Computed values

crystal & space group & system & functional & result \\
\hline
Rh2Ni2Mg3In & Fmmm & +3% biaxial strain in the (100) plane & DFT-LDA & electronic DOS in a window of about ±0.2 eV centered on the Fermi energy 0.294 states/eV per atom; energy relative to the unstrained structure 14.41 meV atom⁻¹; direction-averaged in-plane stress σip (positive for tension) 5.498 GPa \\
Ba2NiCu & Amm2 & using the Ba2PtCu cell parameters & r2SCAN meta-GGA & electronic DOS in a window of about ±0.2 eV centered on the Fermi energy 0.726 states/eV per atom; ⟨vF⟩ 3.459 10⁵ m/s \\
CrNi2 & Immm & on the lattice of MoNi2 & OFR2 & electronic DOS in a window of about ±0.2 eV centered on the Fermi energy 1.068 states/eV per atom; ⟨vF⟩ 2.501 10⁵ m/s \\
TaAl & P213 & using the TaSn cell parameters & WC & electronic DOS in a window of about ±0.2 eV centered on the Fermi energy 0.937 states/eV per atom \\
Ir2GaAl & P4/mmm & - & HSE06 hybrid DFT & electronic DOS in a window of about ±0.2 eV centered on the Fermi energy 0.192 states/eV per atom; ⟨vF⟩ 5.390 10⁵ m/s \\
V4Ni & C2/m & +1.5% (001) biaxial strain & HSE06 hybrid DFT & electronic DOS in a window of about ±0.2 eV centered on the Fermi energy 0.627 states/eV per atom; energy relative to the unstrained structure 5.196 meV atom⁻¹; direction-averaged in-plane stress σip (positive for tension) 4.806 GPa \\
AgCuGa2 & Pmm2 & - & r2SCAN+rVV10 & electronic DOS in a window of about ±0.2 eV centered on the Fermi energy 0.239 states/eV per atom; ⟨vF⟩ 9.322 10⁵ m/s \\
BaSi2 & P6/mmm & - & DFT-LDA & electronic DOS in a window of about ±0.2 eV centered on the Fermi energy 0.548 states/eV per atom; ⟨vF⟩ 5.532 10⁵ m/s \\